reactant complex of the gas-phase reaction Hf(MeCp)2(CH3)2 + Si(OH)(CH3)(OSiH3)2 → Hf(OSi(CH3)(OSiH3)2)(MeCp)(CH3)2 + MeCpH, singlet; second reactant: a molecular model of a silanol beside a methyl; surface modeled: a low-k organosilicate; MeCpH: 1-methylcyclopentadiene
functional: PBE0-D3(BJ)//ωB97X-D3(BJ)
remark: not checked against measurements
enthalpy at 298 K relative to the separated reactants: -30.4 kJ/mol